Mg4RhNi (P4/mmm), (110) surface, 8.8 Å film by TM (remark: doubtful) -> D(E) averaged from about 0.2 eV below to about 0.2 eV above E_F 0.499 states/eV per atom
monoclinic Mn2CdBr6 (No. 12), freestanding sheet, layer count 1 by rev-vdW-DF2 -> magnetization M 1.1 Bohr magnetons per atom
cubic Zn7Pt (No. 225), neutral carbon interstitial, supercell size: 32 atoms by GGA-PBEsol -> D(E) averaged from about 0.4 eV below to about 0.4 eV above E_F 0.285 states/eV per atom
monoclinic MnCaF6 (No. 12), (010)-oriented surface, 5.7 Å thick by r2SCAN+rVV10 -> ionisation energy 8.6 eV
NiZn2Al6 (P31m), neutral Ni-on-Al antisite (4-fold site), 27-atom cell, from the pure elements by HSE (remark: doubtful: it includes the strain energy of another functional's geometry) -> formation enthalpy -0.3 eV
trigonal AgRh2Sr6 (No. 162), (11-20)-oriented surface, 14.7 Å thick by r²SCAN -> D(E) averaged from about 0.2 eV below to about 0.2 eV above E_F 0.684 states/eV per atom
trigonal BaSi2, neutral potassium interstitial, supercell size: 54 atoms by r²SCAN (remark: doubtful: the cells may differ in a second way, such as a distortion that only some of them made, so their differences needn't come from the stated change) -> greatest distance moved by any host atom 0.850 Å
ScLa4, (110)-cut slab, around 8 Å thick, {100} surface in the parent cubic setting, substitutional Gd on the outermost La sites by HSE -> vacuum work function 3.2 eV
V3WAl2C2 (P3m1) by r2SCAN+SOC -> D(E) averaged from about 0.4 eV below to about 0.4 eV above E_F 0.548 states/eV per atom
monoclinic NiPt2Ru3 (No. 8), (010)-oriented surface, 6.8 Å thick by GGA-PBEsol -> magnetization M 0.2 Bohr magnetons per atom
MgGa (P-1), Cd substituting for Ga, 1 in 16 by r²SCAN -> D(E) averaged from about 0.4 eV below to about 0.4 eV above E_F 0.300 states/eV per atom
tetragonal HgCs2F4 (No. 139), (001)-oriented surface, 7.1 Å thick by N12-SX -> calculated lowest direct bandgap 5.082 eV